Simulation summary

According to strained cells' stresses (r2SCAN+rVV10), BaTe3 (No. 113) (temperature: 600, bands: hse06, carriers: holes, doping: 19) has a longitudinal elastic constant supplied to AMSET of 55 GPa. According to r2SCAN, CaGa2O4 (No. 227) (temperature: 300, carriers: electrons, doping: 19) has a longitudinal elastic constant supplied to AMSET of 222 GPa. According to strained cells' stresses (r2SCAN+rVV10), MgZn3Te4 (No. 121) has a longitudinal elastic constant supplied to AMSET of 76 GPa. At the strained cells' stresses (r2SCAN+rVV10) level, LiGa6Si (Imm2) shows a longitudinal elastic constant supplied to AMSET of 107 GPa. At the strained cells' stresses (r2SCAN+U) level, AgCuO2 (No. 88) (temperature: 600, bands: hse06, carriers: holes, doping: 19) shows a longitudinal elastic constant supplied to AMSET of 149 GPa. According to strained cells' stresses (r2SCAN+rVV10), Au3Ge5P6 (No. 217) (temperature: 900, bands: hse06, carriers: electrons, doping: 19) has a longitudinal elastic constant supplied to AMSET of 146 GPa. According to strained cells' stresses (r2SCAN+rVV10), Mg3HgCd2Sb12 (No. 5) (temperature: 600, bands: hse06, carriers: holes, doping: 19) has a longitudinal elastic constant supplied to AMSET of 54 GPa. According to strained cells' stresses (r2SCAN+rVV10), Se3S (P3121) (temperature: 600, bands: hse06, carriers: holes, doping: 19) has a longitudinal elastic constant supplied to AMSET of 33 GPa.